DFT results

* Ge(100)(2×1)-H (one H atop each dimer atom) with 6.3 Cl per nm² substituted for H, reaction H(surface) + HCl(g) → Cl(surface) + H2(g), simulation cell with a 1.28 nm² cross-section parallel to the surface: r2SCAN+rVV10 (remark: this method missed its lab check on metals) mean differential reaction energy over the range from zero to this coverage -0.62 eV, average ΔE of reaction over the coverage range from 4.7 per nm² to the present coverage -0.55 eV
* the reaction Al(EtCp)(CH3)2* → Al(EtCp)(CH3)* + CH3* on Al/Ni-terminated NiAl(110): r2SCAN+rVV10//rev-vdW-DF2 (remark: the same calculation in rev-vdW-DF2 missed its lab check; an adsorbate's ring lies on the surface, and has nearly left its metal) transition-state energy relative to the adsorbed reactant 0.41 eV
* Si–Co–Si-terminated CoSi2(111) dosed from the pristine state to 3.6 adsorbed Br per nm², removal of one surface atom as Co(g), simulation cell with a 1.10 nm² cross-section parallel to the surface: RPBE//r2SCAN+rVV10 (remark: not checked against measurements; an upper bound) lowest-energy removal cost among the sites examined, any ligands taken off the surface 5.47 eV
* pristine Pt(111), ordered monolayer of the amine C4H11N (R-NH2 → RNH2*, R = butyl), 3.75 molecules per square nanometre, with 1 in the computational cell: rev-vdW-DF2 number of gauche defects in the tails 0 per cell, average number of bonds formed with the substrate 1 per molecule, N_ads–Pt_surf bond distance 2.16 angstrom
* amorphous SiO2 functionalized with 2.1 trimethylsilyloxy and 2.1 OH groups per nm², recoil ejection of Si(OH)2 from the surface, individual trajectory after a 17.43 eV surface-normal kick toward the vacuum on Si(OH)2 as a whole, linked to the slab by 2 Si–O bonds, its Si located 4.83 Å below the uppermost atom, 1.45 nm² cell at 0 K: r2SCAN molecular dynamics (remark: may be off, as the trajectory didn't conserve energy well; a learned potential made the glass) PE gain (t = 7.37 fs) 2.09 eV, PE gain (t = 14.98 fs) 4.78 eV, PE gain (t = 24.79 fs) 7.22 eV, PE gain (t = 35.83 fs) 8.16 eV, PE gain (t = 49.29 fs) 9.09 eV, PE gain (t = 65.87 fs) 10.48 eV
* SnS-type PbSnSSe monolayer with an upper Sn–Se sublayer and a lower Pb–S sublayer, nonpolar reference, fully relaxed: r2SCAN+rVV10 (remark: not checked against measurements) total energy with respect to the polar structure 2.95 meV per 4-atom cell
* amorphous Al2O3 on amorphous InGaZnO4, O atom (bonded to 1 H at 1.00 Å, 1 Ga at 1.90 Å and 1 Zn at 1.95 Å; bonded to the added H; 1.5 Å into the amorphous InGaZnO4 from the interface) at an O vacancy with added 2 H (charge +2; 1.7 Å into the amorphous InGaZnO4 from the interface) in a stack: PBEsol ΔSCF on HSE06 geometries (remark: atoms' shifts narrowly missed their lab check; one small model of the interface) O 1s binding energy shift relative to the average inside the defect-free amorphous InGaZnO4 1.89 eV, O 1s binding energy shift due to initial-state effects, relative to the line averaged over the interior of the amorphous InGaZnO4 before the defect is introduced 1.00 eV, screening contribution to the O 1s binding-energy shift with respect to the average inside the a-InGaZnO4 without the defect 0.89 eV
* cubic InP [F-43m], Be_In-P_In associate, charge +1, Cs symmetry, local vibrational mode: the 11th highest of 14 found about its light atoms, mostly of atoms other than the defect's Be and P, in a phonon gap: r²SCAN (remark: further local modes may be missing; the cell may be too small) fraction of the mode's kinetic energy on one P atom 2.28 Å from the defect P atom 0.32, fraction of the mode's kinetic energy on a P atom 2.29 Å from the defect's Be atom 0.13, proportion of the vibrational mode's kinetic energy localised on the beryllium of the defect 0.09, higher of the kinetic energy distribution (KED) fractions for the 2 phosphorus atoms 2.22 Å from the defect's beryllium 0.09, fraction of the mode's kinetic energy on a P atom 2.22 Å from the defect's Be atom (smaller fraction of 2 such atoms) 0.08, fraction of the mode's kinetic energy on one P atom 2.29 Å from the defect P atom 0.05
* C on O's site near the interface of amorphous SiO2 on amorphous InGaZnO4, 1.7 Å into the amorphous InGaZnO4 from interface 1: HISS (remark: one site in one model; a metastable level in HSE06; the glass itself may hold the carrier; the same calculation in HSE06 missed its lab check) Fermi level above the amorphous InGaZnO4 VBM at which charge states 0 and -1 have equal formation energy 3.21 eV
* Ga2O3 in the amorphous state, O atom (bonded to 3 Ga at 1.83 to 2.18 Å), melt-quench model no. 8, without defects: HSE06 on r2SCAN geometries (remark: such values missed their lab check; a learned potential made the glass) ¹⁷O quadrupole coupling constant (C_Q) 6.11 MHz
* YAG (Y3Al5O12), point defect Ni_Y: DD-RSH-CAM d_min(Ni–O), q = -1 2.06 angstrom, off-centre displacement of the Ni atom at charge -1 0.55 angstrom, d_min(Ni–O), q = -2 2.03 angstrom, off-centre displacement of the Ni atom at charge -2 0.88 angstrom
* rutile GeO2 [P42/mnm], N on O's site next to N on O's site, charge +1, spin 1/2, about C1 symmetry, nucleus: Ge with 5 O at 1.87 to 1.89 Å and 1 N at 2.08 Å, 3.11 Å from the atom with the most spin: HSE (remark: this charge is never the stable one; the isotropic part lacks core polarization) smallest-magnitude principal value of the ⁷³Ge hyperfine tensor -20.3 MHz, ⁷³Ge principal hyperfine coupling constant of intermediate magnitude -20.5 MHz, ⁷³Ge principal hyperfine coupling constant (largest in magnitude) -26.0 MHz
* Al(acac)(CH3) adsorbate on Al-terminated Ni2Al3(10-11), acac: acetylacetonate: r2SCAN+rVV10//rev-vdW-DF2 (remark: the same calculation in rev-vdW-DF2 missed its lab check) formation energy relative to Al(s), CH4(g), H2O(g) and H2(g) 2.36 eV
* the gas-phase ligand exchange NbI5 + SiH2Cl2 → NbHI4 + SiHCl2I: r2SCAN-D4//ωB97X-D3(BJ) (remark: not checked against measurements) molar reaction enthalpy ΔrH at T = 298 K 8.2 kJ mol⁻¹
* Si2N2O [Cmc21], C on N's site next to N on O's site, charge -1, spin 1/2, about C1 symmetry, nucleus: C with 3 Si at 1.79 to 1.82 Å, part of the defect and with the most spin: HSE A(¹³C) principal value (smallest in magnitude) -6.38 MHz, intermediate-magnitude principal value of the ¹³C hyperfine tensor -6.51 MHz, ¹³C hyperfine principal value Azz (largest in magnitude) 186 MHz, part of the ¹³C hyperfine constant a_iso due to core-electron spin polarization -72.7 MHz
* bare Mo(110) surface, band of the in-plane vibration of H bonded to three Mo (the higher in wavenumber of 2 such; one mode per cell) at the reacting site before the step NMe2* + H* → HNMe2 (earlier: HNMe2 dissociates at a bond to H), cell covering 1.1 square nanometres: GGA-PBEsol (remark: not checked against measurements) per-cell infrared absorption intensity for light polarized normal to the surface 0.0 km/mol
* HfZrO4 [Pc], Al_Zr-W_Hf associate, polar orthorhombic phase, Hf and Zr in alternate (001) planes, charge -3, spin 1, about C1 symmetry, nucleus: Zr with 7 O at 2.06 to 2.45 Å and 1 W at 2.77 Å, 2.77 Å from the atom with the most spin: DD-PBE0 on HSE06 geometries N↑ − N↓ in the atom's Voronoi cell -0.080 electrons
* the reaction SiH3Cl* → SiH3* + Cl* on Si-terminated NiSi2(111) precovered with 15.6 Ni per nm², 1.15 nm² cell: RPBE//rev-vdW-DF2 (remark: not checked against measurements) energy of reaction with all species adsorbed separately -0.17 eV
* non-crystalline In-Ga oxide of metal composition In:Ga = 1:1, O atom (of those within 4 Å) whose 1s level changes most at an O vacancy (charge +2): LAK on r2SCAN geometries (remark: such values missed their lab check; a learned potential made the glass; some sites aren't minima in HSE06; some sites include a lasting rearrangement of the glass) mean abs(C_Q) of ¹⁷O over 38 sites 3.72 MHz, min abs(C_Q) of ¹⁷O over 38 sites 1.48 MHz, max abs(C_Q) of ¹⁷O over 38 sites 6.50 MHz, variability (1 SD) in the magnitude of the ¹⁷O QCC (C_Q) across 38 sites 1.44 MHz, site-averaged magnitude of C_Q for ¹⁷O coordinated to 2 In and 1 Ga (10 sites) 4.99 MHz, site-averaged magnitude of C_Q for ¹⁷O coordinated to 2 In and 2 Ga (3 sites) 2.68 MHz
* Si3N4 on Si(111), N atom (bonded to 2 H at 1.03 to 1.04 Å and 2 Si at 1.82 to 1.83 Å; bonded to the added H; 3.0 Å into the amorphous Si3N4 from the interface) at interstitial H (charge +1; 3.3 Å into the amorphous Si3N4 from the interface) in a stack: HSE (remark: one small model of the interface) ground-state intrinsic atomic orbital (IAO) charge on the nitrogen atom -0.84 e
* Si(111) with a full monolayer of OH in on-top sites, surface Si atom (bonded to O and 2 Si, and to O of the adsorbate; 1.4 Å below the adsorbate-free surface's top heavy atom) beside reacted MoO2Cl2 (split into Cl2MoO (on O) and O (on Si)), at a coverage of 0.87/nm²: r2SCAN+rVV10 (remark: an idealized termination; other products may be lower) silicon–oxygen bond length 1.65 angstrom, Si–Si bond length 2.32 angstrom, bond length between surface Si and adsorbate O 1.68 angstrom
* the reaction CHCHCCHCO* → CHCHCCH* + CO* on Ir(100): RPBE//rev-vdW-DF2 (remark: not checked against measurements) energy of reaction with all species adsorbed separately -1.15 eV
* GeSe in the amorphous state, reaction Ge-Ge + HCl → Ge-Cl + H-Ge of one molecule with one Ge-Ge bond, representative 2.5 Å Ge–Ge bond, attacked Ge with 3 Se + 1 Ge neighbours, leaving Ge with 4 Ge at 82°, 107°, 112° to the bond: r2SCAN+rVV10 (remark: not checked against measurements; a learned potential made the glass) energy of the molecular precursor state relative to the gas-phase molecule plus the empty glass 0.54 eV
* one Y interstitial in organosilicate glass (SiCOH) with one CH3 per Si, q = 0, ensemble mean over amorphous models, lowest-energy site in each: r²SCAN (remark: this method missed its lab check; the glass is a bond-switching model) shortest interatomic distance from Y 2.09 angstrom
* zinc-blende ZnSe [F-43m], vacancy of Se next to a vacancy of Se, charge +2: r²SCAN Bader charge of one Se atom 4.0 Å from the defect center -0.79 e, average Bader charge of 2 Zn atoms 4.1 Å from the defect center (lower-valued of 2 types at that distance) 0.76 e, Bader charge of one Zn atom 4.1 Å from the defect center (higher value of the 2 types at that distance) 0.80 e, Bader charge of one Zn atom 4.2 Å from the defect center 0.77 e, 2-atom average of the Zn net atomic charge (Bader) at 4.4 Å from the defect center 0.80 e, Bader charge of one Zn atom 4.6 Å from the defect center 0.81 e
* HfO2 (amorphous, 6.7 surface F per nm²), F atom (bonded to 4 Hf of the surface) of reacted NF3 (split into NO (with O from the slab, with no bond to the surface) and 3 × F (on Hf)), at a coverage of 0.84/nm²: r2SCAN ΔSCF on r2SCAN+rVV10 geometries (remark: not checked against measurements; one small patch, and a learned potential made the glass; the surface is metastable, as it has a lower form; other products may be lower) EB(F 1s) − EB(F 1s, F bonded to N in NF3 gas) -3.52 eV, initial-state component of the F 1s binding energy shift with respect to F bound to N in gaseous NF3 -1.46 eV, F 1s BE shift due to final-state effects, referenced to F bound to N in NF3 vapor -2.06 eV
* (100) LiF, ligand transfer F* + HCOOH → HCOO* + HF, which hands HCOO to a top Li atom (originally bonded to 5 F), simulation cell with a 1.18 nm² cross-section parallel to the surface: RPBE//r2SCAN+rVV10 (remark: not checked against measurements) pre-reaction adsorption energy, negative for a bound state -0.19 eV
* a bilayer of GaSe-type GaInS2 (S-Ga-In-S from the bottom) on ZrS2 sliding from AbC AbbA to AbC BccB stacking, sites lettered from the bottom, anions in capitals, strained to a common lattice: optB86b-vdW (remark: not checked against measurements) in-plane lattice parameter a 3.688 angstrom, Δ(V_vac,top − V_vac,bottom) -0.8 mV, switchable vertical polarization in 2D (half the absolute difference in areal dipole density between the two states) 0.004 pC/m, peak interlayer shear stress (out of AbC AbbA stacking) 432 MPa
* non-crystalline In-Ga oxide of metal composition In:Ga = 2:1, In atom (bonded to 6 O; 3.87 Å from the defect) at an O vacancy holding one H (charge +1; as H on metal; the missing O was bonded to 1 In and 2 Ga; nearest metals Ga at 1.9 Å, Ga at 2.5 Å, In at 2.6 Å, In at 2.9 Å and Ga at 3.6 Å): r²SCAN (remark: not checked against measurements; a learned potential made the glass; without the cell's charged background, about 0.2 eV higher per unit of positive charge; with the core hole its sign may differ) In 1s binding energy shift in the initial-state approximation, relative to the In mean in the pristine film -0.26 eV, initial-state In 1s core-level binding energy shift relative to the same atom in the defect-free structure -0.15 eV
* isolated Ta(ads) at step B (triangular microfacet) of Hf(0001): transition-state theory on r2SCAN+rVV10 with PBEsol's prefactor (remark: this method missed its lab check on barriers; the adatom is metastable, as it's lower once it enters or rearranges the surface; the slab's magnetism may be an artefact; only a scale, as the barrier is under 3 kT) k_terrace per path for hopping (T = 100 °C) 8.2e+10 s⁻¹, k_terrace per path for hopping (T = 250 °C) 1.8e+11 s⁻¹, k_terrace per path for hopping (T = 400 °C) 2.8e+11 s⁻¹
* ZrCl4 on clean TiC(100), associative (non-dissociative) adsorption at 0.82 nm⁻²: r2SCAN+rVV10 closest bonding distance of adsorbate Cl to surface Ti 2.64 angstrom, closest bonding distance of adsorbate Zr to surface C 2.11 angstrom, largest change in Zr–Cl bond distance upon adsorption 0.133 angstrom
* Hf(NMe2)4 adsorbed on AlN(0001), with OH on three in four of the top Al atoms and H2O on the rest, associative (non-dissociative) adsorption at 1.00 nm⁻²: rev-vdW-DF2//r2SCAN+rVV10 (remark: not checked against measurements; the slab has an unscreened polarization field; the surface is metastable, as it has a lower form; at best metastable, as a reacted form is lower in r2SCAN+rVV10) binding energy to the surface (negative if bound) -0.95 eV